DFT results

PET-MAD-S 1.6 (machine-learned potential) predicts that NiAs-type ScTe (under uniaxial strain of +3% in the [11-20] direction, other dimensions fixed) (remark: without LO-TO splitting) has an ω_max(Γ) of 207 1/cm.
DFT-HSE06 gives tetragonal Cu2HgI4 (remark: without LO-TO splitting) an ω_max(Γ) of 126 1/cm.
DFT-PBEsol gives Pt3Te2 (space group R32) (remark: without LO-TO splitting) an ω_max(Γ) of 187 1/cm.
DFT-PBEsol predicts that RbScZnBr6 (space group P312) has a polycrystalline shear modulus in the Voigt-Reuss-Hill approximation of 6.07 GPa, an E_VRH of 16.09 GPa, a c11 of 32.24 GPa, a c12 of 14.62 GPa and a c13 of 10.64 GPa.
DFT-HSE06 predicts that Rh10SnPb (space group C2/m) (+2% uniaxial strain parallel to [100]) has an atomic volume of 14.7 A^3/atom.
DFT-PBEsol predicts that Cu2ScAlCl8 (space group C2) (remark: doubtful: it relaxed to a cell whose proportions differ from the given one's by over 8%) has an average ε∞ of 3.421 and a direction-averaged n(0) of 1.849.
DFT-HSE06 predicts that Y2BiO2 (space group I4/mmm) (+2.4% (100) biaxial strain, out-of-plane dimension fixed) has an electronic density of states near the Fermi level (within about 0.2 eV) of 0.101 states/eV per atom and an average in-plane stress (tensile positive) of 3.522 GPa.
DFT-HSE06 gives AlSc2In (space group Pmmm) (using the MgSc2In cell parameters) an electronic density of states near the Fermi level (within about 0.2 eV) of 0.589 states/eV per atom and a mean carrier speed at the Fermi energy of 3.973 10⁵ m/s.
MACE-MPA-0 (machine-learned potential) predicts that BaRhCu2 (space group R-3m) has a B0 of 58 GPa.
DFT (LDA) predicts that B20 CoGe (space group P213) (remark: without LO-TO splitting) has an ω_max(Γ) of 310 1/cm.
evGW@r²SCAN gives AlAsO4 (space group Cmcm) a calculated Eg (direct) of 7.001 eV.
PET-OMAD-S (machine-learned potential) gives ZnAlAsS (space group R3m) a lowest zone-center optical phonon frequency (negative if imaginary) of 66.48 1/cm, an isotropic average of the lattice thermal conductivity tensor at 300 K of 17.08 W/(m K), a basal-plane (⊥ c) lattice thermal conductivity at T = 300 K of 16.96 W/(m K), a c-axis κ_lat at 300 K of 17.34 W/(m K) and a direction-averaged lattice contribution to the thermal conductivity at 300 K with every element isotopically pure of 17.62 W/(m K).
PET-OMAD-S (machine-learned potential) gives Ga3AlAs4 (space group P3m1) an atomic volume of 22.8 A^3/atom.
DFT-HSE06 gives VWIrPt (space group Pmmm) an atomic volume of 14.3 A^3/atom.
WC predicts that Mg2SSe (space group R-3m) (at p = 2.5 GPa) has a calculated Eg (direct) of 2.813 eV.
HSEsol predicts that InAu2Sb (space group R-3m) (+0.8% uniaxial strain parallel to [1-100]) has a calculated band gap of 0.00 eV.